1. titanium palladium silicide (TiPd5Si) (space group #123), Ti_{Pd}^0 defect (12-fold site), 28-atom simulation cell, with respect to the elemental phases: PET-OMat-S (machine-learned potential) defect formation enthalpy ΔH_f 1.14 eV
2. lithium barium phosphide (LiBaP) (space group #194), (11-20) face, 4.5-Å-thick slab: HSEsol ionization energy 2.20 eV
3. Hf-Pd-Au compound HfPdAu2 (space group #59), (0 0 1) face, 10.0-Å-thick slab: DFT (LDA) (remark: doubtful: it includes the strain energy of another functional's geometry) surface energy per unit area 1.81 J m⁻²
4. WPt4Cu3 (space group I4/mmm), (100) surface, 3.9 Å film: DFT (PBEsol) work function φ 5.26 eV
5. wurtzite-stannite Ag2HgSnS4, vanadium-for-tin substitution, 1 in every 4 substituted: DFT (PBEsol) (remark: doubtful) computed largest E_g near the Fermi energy 0.367 eV; vs experimental value: undoped Ag2HgSnS4 (wurtzite-stannite, Pmn21): band gap 1.32 eV
6. LuAuAl (space group P31m), Hf substituting for Lu, 1 in 9: DFT (r2SCAN) substitution energy E_sub 0.76 eV
7. Ba-Ga compound Ba3Ga2 (space group #127), Ga_{i}^0 defect, 30-site supercell, μ_Ba at the Ba-rich limit: hybrid DFT (HSE06) (remark: doubtful: it includes the strain energy of another functional's geometry) defect formation enthalpy ΔH_f 0.40 eV
8. Tb-Ga compound TbGa2 (space group #191): PBEsol+U+SOC net magnetic moment μ 2.06 μB per atom
9. Rh-Pt-Cu compound RhPt2Cu8 (space group #12), (1 0 0) face, 12.7-Å-thick slab: hybrid DFT (HSE06) computed energy band gap 0.00 eV
10. strontium bismuth oxide (Sr3Bi2O) (space group #63), (1 1 0) face, 11.3-Å-thick slab: DFT (PBEsol) surface energy per unit area 0.61 J m⁻²
11. tantalum niobium cobalt silicide (TaNbCoSi2) (space group #44): DFT (PBEsol) (remark: doubtful: it relaxed to a cell whose proportions differ from the given one's by over 8%) v_t (polycrystal) 3.859 km/s, elastic Debye temperature θ_D 531.8 K
12. Y-Pd-Mg compound Y3Pd2Mg (space group #123): DFT (LDA) mean density of states in a window of roughly ±0.4 eV centred on E_F 0.767 states/eV per atom
13. La2Rh3Zn (space group R-3m), Cu substituting for Zn, 1 in 4: optB88-vdW (remark: doubtful: it includes the strain energy of another functional's geometry) substitution energy E_sub 0.57 eV
14. Y-Co-Ni-Sn compound Y2CoNiSn (space group #6): DFT (LDA) mean density of states in a window of roughly ±0.4 eV centred on E_F 0.883 states/eV per atom
15. HfZrTiS3Se3 (space group #146): r2SCAN+D3(BJ) formation energy -1.62 eV atom⁻¹
16. nickel platinum fluoride (Ni2PtF8) (space group #12): r2SCAN+rVV10 (remark: not the ground state) atomic volume 11.5 Å³/atom